{"formula": "Ir2 Nb5 Zr1", "sg": "#115", "xc": "SevenNet-l3i5 (machine-learned potential)", "Hill-averaged shear modulus GH [GPa]": 34.20, "aggregate Young's modulus Y (VRH) [GPa]": 97.09, "elastic modulus C11 [GPa]": 269.4, "elastic modulus C12 [GPa]": 177.7, "elastic modulus C13 [GPa]": 175.6, "elastic modulus C33 [GPa]": 225.9}
{"formula": "Zr4Ti2MoBi", "sg": "Amm2", "xc": "MACE-MPA-0 (machine-learned potential)", "Hill-averaged shear modulus GH [GPa]": 27.42, "aggregate Young's modulus Y (VRH) [GPa]": 75.80, "Poisson's ratio νH in the Hill approximation": 0.382, "polycrystalline longitudinal elastic wave velocity vl [km s⁻¹]": 4.312, "transverse wave speed cT in a polycrystalline solid [km s⁻¹]": 1.883, "θD^el [K]": 231.1}
{"formula": "Cd1 Hg3 S2 Te2", "sg": "#160", "xc": "Stillinger-Weber (force field)", "Hill-averaged shear modulus GH [GPa]": 18.26, "aggregate Young's modulus Y (VRH) [GPa]": 48.97, "elastic modulus C11 [GPa]": 75.44, "elastic modulus C12 [GPa]": 39.09, "elastic modulus C13 [GPa]": 37.32, "elastic modulus C33 [GPa]": 83.98}
{"formula": "B5P2AsSb2", "sg": "R3m", "case": "R3m order with 12% unlike pairs", "xc": "PET-OMAD-S (machine-learned potential)", "Hill-averaged shear modulus GH [GPa]": 92.45, "aggregate Young's modulus Y (VRH) [GPa]": 223.9, "elastic modulus C11 [GPa]": 260.4, "elastic modulus C12 [GPa]": 65.99, "elastic modulus C13 [GPa]": 53.86, "elastic modulus C33 [GPa]": 293.7}
{"formula": "Co1 Rh1 Ti1 Tl1", "sg": "#119", "xc": "PET-OMat-S (machine-learned potential)", "Hill-averaged shear modulus GH [GPa]": 37.82, "aggregate Young's modulus Y (VRH) [GPa]": 104.8, "highest Gamma-point phonon wavenumber of the calculated cell [1/cm]": 235.7, "Poisson's ratio νH in the Hill approximation": 0.385, "polycrystalline longitudinal elastic wave velocity vl [km s⁻¹]": 4.285, "transverse wave speed cT in a polycrystalline solid [km s⁻¹]": 1.852}
{"formula": "Cl1 O1 Y1", "sg": "#166", "xc": "PET-OMAD-S+D3(BJ) (machine-learned potential)", "Hill-averaged shear modulus GH [GPa]": 25.31, "aggregate Young's modulus Y (VRH) [GPa]": 65.18, "elastic modulus C11 [GPa]": 137.9, "elastic modulus C12 [GPa]": 54.70, "elastic modulus C13 [GPa]": 21.89, "elastic modulus C33 [GPa]": 53.01}
{"formula": "CaTi2O4-type MgAl2O4", "xc": "rigid-ion Morse (force field)", "Hill-averaged shear modulus GH [GPa]": 113.8, "aggregate Young's modulus Y (VRH) [GPa]": 293.6, "Poisson's ratio νH in the Hill approximation": 0.290, "polycrystalline longitudinal elastic wave velocity vl [km s⁻¹]": 9.850, "transverse wave speed cT in a polycrystalline solid [km s⁻¹]": 5.356, "θD^el [K]": 871.5, "measured": "MgAl2O4 (Fd-3m): longitudinal speed of sound = 10 km/s (298 K), transverse speed of sound = 5.5 km/s (300 K, isotropic average from single-crystal moduli); MgAl2O4 (cubic, Fd-3m): shear modulus = 108.5 GPa, Young's modulus = 271 GPa (polycrystal, 293 K); MgAl2O4 (spinel, Fd-3m): Poisson's ratio = 0.26 (polycrystal, 293 K), Debye temperature = 862 K (single crystal, 298 K, from elastic constants, natural, ordered)"}
{"formula": "Cr2 Te3", "sg": "#148", "xc": "SevenNet-0 (machine-learned potential)", "Hill-averaged shear modulus GH [GPa]": 20.00, "aggregate Young's modulus Y (VRH) [GPa]": 50.86, "elastic modulus C11 [GPa]": 62.50, "elastic modulus C12 [GPa]": 24.27, "elastic modulus C13 [GPa]": 26.66, "elastic modulus C33 [GPa]": 53.93}
{"formula": "Sc3AuO6", "sg": "P-1", "xc": "MACE-MPA-0 (machine-learned potential)", "Hill-averaged shear modulus GH [GPa]": 61.22, "aggregate Young's modulus Y (VRH) [GPa]": 159.6, "Poisson's ratio νH in the Hill approximation": 0.304, "polycrystalline longitudinal elastic wave velocity vl [km s⁻¹]": 6.027, "transverse wave speed cT in a polycrystalline solid [km s⁻¹]": 3.200, "θD^el [K]": 466.6}
{"formula": "NdIrInGa4", "sg": "P4/mmm", "xc": "SevenNet-l3i5 (machine-learned potential)", "Hill-averaged shear modulus GH [GPa]": 28.15, "aggregate Young's modulus Y (VRH) [GPa]": 76.42, "elastic modulus C11 [GPa]": 142.1, "elastic modulus C12 [GPa]": 52.35, "elastic modulus C13 [GPa]": 71.08, "elastic modulus C33 [GPa]": 129.3}
{"formula": "As1 Pd1 Sr1", "sg": "#187", "xc": "PET-MAD-S 1.6 (machine-learned potential)", "Hill-averaged shear modulus GH [GPa]": 29.00, "aggregate Young's modulus Y (VRH) [GPa]": 76.24, "elastic modulus C11 [GPa]": 131.0, "elastic modulus C12 [GPa]": 82.75, "elastic modulus C13 [GPa]": 34.88, "elastic modulus C33 [GPa]": 84.91}
{"formula": "As2 Ca1 Cu2", "sg": "#129", "xc": "SevenNet-0 (machine-learned potential)", "Hill-averaged shear modulus GH [GPa]": 12.81, "aggregate Young's modulus Y (VRH) [GPa]": 36.55, "elastic modulus C11 [GPa]": 104.5, "elastic modulus C12 [GPa]": 65.48, "elastic modulus C13 [GPa]": 72.38, "elastic modulus C33 [GPa]": 116.4}
{"formula": "Sr1 Te3", "sg": "#113", "xc": "MACE-MPA-0 (machine-learned potential)", "Hill-averaged shear modulus GH [GPa]": 9.33, "aggregate Young's modulus Y (VRH) [GPa]": 25.40, "elastic modulus C11 [GPa]": 41.56, "elastic modulus C12 [GPa]": 33.83, "elastic modulus C13 [GPa]": 19.54, "elastic modulus C33 [GPa]": 45.74}
{"formula": "Ir4 Ni1 Pd1", "sg": "#38", "xc": "MACE-MPA-0 (machine-learned potential)", "Hill-averaged shear modulus GH [GPa]": 103.9, "aggregate Young's modulus Y (VRH) [GPa]": 277.0, "Poisson's ratio νH in the Hill approximation": 0.333, "polycrystalline longitudinal elastic wave velocity vl [km s⁻¹]": 4.751, "transverse wave speed cT in a polycrystalline solid [km s⁻¹]": 2.380, "θD^el [K]": 329.1}
{"formula": "Al7 N5 P2", "sg": "#119", "xc": "PET-MAD-S 1.6 (machine-learned potential)", "Hill-averaged shear modulus GH [GPa]": 85.85, "aggregate Young's modulus Y (VRH) [GPa]": 217.7, "elastic modulus C11 [GPa]": 263.2, "elastic modulus C12 [GPa]": 76.64, "elastic modulus C13 [GPa]": 126.2, "elastic modulus C33 [GPa]": 222.5}
{"formula": "Ir2Co5Ni3", "sg": "P3m1", "xc": "PET-OMat-S (machine-learned potential)", "Hill-averaged shear modulus GH [GPa]": 99.74, "aggregate Young's modulus Y (VRH) [GPa]": 257.8, "elastic modulus C11 [GPa]": 369.7, "elastic modulus C12 [GPa]": 149.4, "elastic modulus C13 [GPa]": 117.0, "elastic modulus C33 [GPa]": 360.0}